Calculated properties

Compound, Space group, Case, Theory, Calculated smallest valence-to-conduction band gap at the same k-point [eV]
MgAl2SnO6, "P-3m1, trigonal", -2% biaxial strain in the (0001) plane, PBE+D3, 0.197